Calculated properties

When La2RuZn3 (space group R-3m, no. 166) is calculated with HSE06, the computed band gap is 0.00 eV.
When Ti2Pt3 (space group C2/m) is calculated with SOGGA, the computed band gap is 0.00 eV.
When InGaPSb (space group P3m1) (-3% biaxial strain in the (0001) plane) is calculated with MGGAC, the density of states within about 0.2 eV of the Fermi level is 0.092 states/eV per atom.
When Sn7Si (space group R3m, no. 160) is calculated with r2SCAN (remark: without LO-TO splitting), the top optical phonon is 324 cm-1.
We ran OFR2 on GaAl5Sb5As (space group Cm) and found that its volume is 27.9 Å³/atom.
When FeZnSn2O6 (space group R3, no. 146) is calculated with TASK, the net moment is 0.41 μB/atom.
We ran r2SCAN on cotunnite-type PbBr2 (under an applied pressure of 6 GPa) and found that its elastic Debye temperature is 165.7 K.
When Ti3Pd5 (space group P4/mmm, no. 123) ((110)-plane biaxial strain: +0.8%) is calculated with MEAM (force field) (remark: without LO-TO splitting), the top optical phonon is 258 cm-1.
We ran PBEsol on CsHg2InSe4 (space group I222, no. 23) and found that its shear modulus (Hill average) is 8.28 GPa, its Young's modulus (Hill average) is 21.07 GPa, its Poisson's ratio (Hill average) is 0.273, its longitudinal speed of sound in a polycrystal is 2.088 km/s and its transverse speed of sound in a polycrystal is 1.166 km/s.
When Cs2MoOCl5 (space group I4mm) is calculated with HSE06, the computed band gap is 2.71 eV.
When KSnP (space group P3m1, no. 156) is calculated with PBEsol, the bulk modulus is 31 GPa.
When PbSbO2I (space group I4mm, no. 107) is calculated with r2SCAN (remark: without LO-TO splitting), the top optical phonon is 405 cm-1.